Within DSH, a neutral P-on-Al antisite in Ga3AlPAs3 in Pmm2 (32-atom cell) is found to have a calculated largest eigenvalue gap in the neighborhood of the Fermi level of 0.765 eV and a calculated E_gap (HOMO-LUMO) of 0.765 eV.
Within HISS, a neutral O vacancy (3-fold site) in NaC2O2 in P21/c (40-atom cell) is found to have a calculated largest eigenvalue gap in the neighborhood of the Fermi level of 4.209 eV and a calculated E_gap (HOMO-LUMO) of 4.209 eV.
Within DFT-HSE06, a P-for-O substitution in LiNbO3-type zinc metatitanate in R3c (1 out of 24) is found to have a calculated largest eigenvalue gap in the neighborhood of the Fermi level of 1.778 eV, a calculated E_gap (HOMO-LUMO) of 1.778 eV, a net magnetic moment of the simulation cell (spin only) of 1 μ_B and a largest atomic spin magnetic moment of 0.396 μ_B. In experiments on undoped ZnTiO3 (R-3), the band gap is 3.1 eV.
Within DFT (LDA), a neutral S-site vacancy in GaSI in Pmn2_1 (36-atom simulation cell) is found to have a calculated largest eigenvalue gap in the neighborhood of the Fermi level of 0.443 eV and a calculated E_gap (HOMO-LUMO) of 0.023 eV.
Ge2Si in P2_1 was studied in DFT-HSE06, where its calculated largest eigenvalue gap in the neighborhood of the Fermi level equals 1.248 eV and its calculated E_gap (HOMO-LUMO) equals 1.248 eV.
Within DFT-HSE06, a neutral I-site vacancy (site 4 of 4) in AuPb2I7 in P-1 (30-atom simulation cell) (remark: doubtful) is found to have a calculated largest eigenvalue gap in the neighborhood of the Fermi level of 1.241 eV.
Within DFT-HSE06, a Te-for-Mg substitution in B1 magnesium selenide (1 out of 27) is found to have a calculated largest eigenvalue gap in the neighborhood of the Fermi level of 1.393 eV and a calculated E_gap (HOMO-LUMO) of 1.393 eV. Experimentally, undoped MgSe (zinc blende, F-43m) has a band gap of 4.05 eV (300 K).
Within HSE06+D3(BJ), Cl substituting for O in H3OBr in R3m (1 in 9) is found to have a calculated largest eigenvalue gap in the neighborhood of the Fermi level of 5.262 eV and a calculated E_gap (HOMO-LUMO) of 0.000 eV.